DFT results

Task: estimate the transition-state theory on HSE06-D3(BJ)//r²SCAN+rVV10 result for the reaction [C2H3O2]* + Ru(dmbd)(CO)3 → [C2H3O2]Ru(dmbd)(CO)2* + CO (Ru(dmbd)(CO)3 = tricarbonyl(2,3-dimethylbutadiene)ruthenium) at a full inhibitor layer of acetic acid (bound by AcOH + OH* → C2H3O2* + H2O; 0.7 per nm²) on methylated amorphous SiO2 (a model of SiOCH), with 2.8 Si-CH3 and 1.4 OH per nm² (1.45 nm² cell, gas at 10 Pa) (remark: not checked against measurements; from a constrained structure, not a true saddle; one patch of a glass that a learned potential made; the slab may have a lower form; with estimated vibrations).
Answer: log10 of the rate constant from the adsorbed state in s⁻¹ at 250 °C -6.7

Q: What does transition-state theory on HSE06-D3(BJ)//r²SCAN+rVV10 give for the reaction Mo(CO)6 → Mo(CO)5* + CO at a full inhibitor layer of methanesulfonic acid (bound by MeSO3H + OH* → CH3SO3* + H2O; 3.6 per nm²) on amorphous Al2O3 with 7.2 OH per nm² (1.11 nm² cell, gas at 10 Pa) (remark: not checked against measurements; an unconfirmed saddle; one patch of a glass that a learned potential made; the slab has a lower form; with estimated vibrations)?
A: The log10 of the rate constant from the adsorbed state in s⁻¹ at 250 °C is -14.8.

Q: What does transition-state theory on ωB97M-V//r²SCAN+rVV10 give for the reaction O-H* + HfCp(NMe2)3 → O-Hf(C5H5)(NMe2)2* + HNMe2 (HfCp(NMe2)3 = (cyclopentadienyl)tris(dimethylamido)hafnium) at a full inhibitor layer of hexanethiol (bound by HexSH + OH* → C6H13S* + H2O; 4.2 per nm²), less one molecule per cell, on a-HfO2 (6.7 OH/nm²) (1.19 nm² cell, gas at 10 Pa) (remark: not checked against measurements; a surface atom is drawn up, over an unknown barrier; an unconfirmed saddle; one patch of a glass that a learned potential made; with estimated vibrations)?
A: The log10 of the rate constant from the adsorbed state in s⁻¹ at 250 °C is -10.6.

Q: What does transition-state theory on optB88-vdW//r²SCAN+rVV10 give for the reaction HfCp(NMe2)3 → Hf(C5H5)(NMe2)2* + NMe2* (HfCp(NMe2)3 = (cyclopentadienyl)tris(dimethylamido)hafnium) at a full inhibitor layer of methanesulfonic acid (bound by MeSO3H → CH3SO3* + ½ H2; 6.1 per nm²), less one molecule per cell, on bare W(110) (1.48 nm² cell, gas at 10 Pa) (remark: not checked against measurements; a lower path may exist; from a constrained structure, not a true saddle; the inhibitors move aside, over an unknown barrier; with estimated vibrations)?
A: The log10 of the rate constant from the adsorbed state in s⁻¹ at 250 °C is -50.3.

Task: estimate the transition-state theory on HSE06-D3(BJ)//r²SCAN+rVV10 result for the reaction [C5H7O2]* + RuCpEt(CO)2 → [C5H7O2]Ru(C5H5)Et(CO)* + CO (RuCpEt(CO)2 = dicarbonyl(cyclopentadienyl)(ethyl)ruthenium) at a full inhibitor layer of acetylacetone (enol) (bound by Hacac + NH2* → C5H7O2* + NH3; 3.4 per nm²), less one molecule per cell, on a-Si3N4 with 4.3 NH2/nm² and 4.3 NH/nm² (1.16 nm² cell, gas at 10 Pa) (remark: not checked against measurements; an unconfirmed saddle; its edge-sharing tetrahedra may be unusually reactive; one patch of a glass that a learned potential made; the slab has a lower form; with estimated vibrations).
Answer: log10 of the rate constant from the adsorbed state in s⁻¹ at 250 °C -11.5

Q: What does transition-state theory on optB88-vdW//r²SCAN+rVV10 give for the reaction [C5H6O2]H* + AlMe2(OiPr) → [C5H6O2]AlMe(OiPr)* + CH4 (AlMe2(OiPr) = isopropoxodimethylaluminium) at a full inhibitor layer of acetylacetone (enol) (bound by Hacac → C5H7O2* + ½ H2; 2.5 per nm²) on clean Ru(0001) surface (1.57 nm² cell, gas at 10 Pa) (remark: not checked against measurements; with estimated vibrations)?
A: The log10 of the rate constant from the adsorbed state in s⁻¹ at 250 °C is 0.6.